Simulation summary

Task: estimate the transition-state theory on HSE06-D3(BJ)//r2SCAN+rVV10 result for bis(cyclopentadienyl)dihydridomolybdenum adsorbed on a full inhibitor layer of (dimethylamino)trimethylsilane (bound by SiMe3(NMe2) + H* → SiC3H9* + C2H7N; 2.8 per nm²), less one molecule per cell, on OH-terminated amorphous SiO2 (4.1 OH nm⁻²) (1.45 nm² surface unit cell, gas-phase pressure of 10 Pa) (remark: not checked against measurements; one patch of a glass that a learned potential made; the slab has a lower form; with estimated vibrations).
Answer: log10(θ) at adsorption-desorption equilibrium for the intact molecule, 250 °C, reactions ignored -6.2

Task: estimate the r2SCAN-D4//ωB97X-D3(BJ) result for the gas-phase dissociative ionization e⁻ + SiS2 → SiS + S⁺ + 2 e⁻ (remark: not checked against measurements).
Answer: Eth (thermochemical, 0 K) 14.08 eV